{"compound": "O3 adsorbed on Rh(111) precovered with 2.5 Me-amd per nm²", "system": "1.57 nm² cell, Me-amd: N,N'-dimethylacetamidinate", "method": "rev-vdW-DF2", "remark": "includes a transfer of charge that depends on the cell, and is probably overstated; an adsorbed state may be short-lived; only a state on top of the layer, and a chemisorbed one may have been missed; it may split as it lands", "maximum O–O bond distance in the adsorbate [angstrom]": 1.34}
{"compound": "O3 adsorbed on Ir(111) with an Cl precoverage of 7.8 nm⁻²", "system": "lateral cell area: 1.03 nm²", "method": "rev-vdW-DF2", "remark": "an adsorbed state may be short-lived; only a state on top of the layer, and a chemisorbed one may have been missed; it may split as it lands; the search may have missed a lower arrangement of the layer", "maximum O–O bond distance in the adsorbate [angstrom]": 1.29}